crystal; space group; case; method; electron band mass [mₑ]; expt.
Ge1 Mg1 N2; R-3m, rhombohedral; -; GGA-PBE; 0.39; -
Cu3TaSe4; P-43m; on the lattice of Cu3TaS4; rSCAN; 1.00; -
Cd3 Mg2 Se1 Te4; R3m, rhombohedral; -; mBJ; 0.20; -
N8 Pb1 Si5; Pm, monoclinic; -; RPBE; 0.59; -
BaSrHf2O6; Pmm2; +1% biaxial strain in the (100) plane; GGA-PBE; 0.51; -
α-Si3N4; -; -0.5% biaxial strain in the (11-20) plane; GGA-PBEsol; 0.68; Si3N4 (amorphous): electron mass 0.5 m_e (film, approximate value)
Ge1 O1; P4/nmm, tetragonal; -; LDA; 0.28; -
Ga8 Se7 Te1; P3m1, trigonal; -; optB88-vdW; 0.09; -
Ba2 Cl6 Li1 Rb1; P4/mmm, tetragonal; at 3 GPa; BLYP; 0.57; -
zircon-type LuVO4; -; +4.5% uniaxial strain along [001], other dimensions held; GGA-PBE; 1.21; -
Si3CO8; C2; -; GGA-PBEsol; 0.53; -
MgZnSi2N4; Pc; +2.4% uniaxial strain along [010]; vdW-DF2; 0.34; -